First-principles data

Within PBEsol ΔSCF on HSE06 geometries, an O atom (bonded to 1 H at 0.98 Å and 2 Si at 1.77 to 1.78 Å; bonded to the added H; 4.8 Å into the amorphous SiO2 from the interface) at interstitial H (charge +1; 5.4 Å into the amorphous SiO2 from the interface) in a stack of SiO₂/Si(001) stack (structure 2) (remark: atoms' shifts narrowly missed their lab check; one small model of the interface; a final state kept from drawing electrons into an empty level) is found to have an O 1s binding energy shift relative to the average inside the defect-free amorphous SiO₂ of 3.78 eV, an initial-state (IS) core-level shift ΔEIS of O 1s, with the mean binding energy inside the defect-free amorphous SiO₂ taken as zero of 3.61 eV and a core-hole relaxation contribution to the O 1s chemical shift vs. the defect-free a-SiO₂ interior average of 0.17 eV.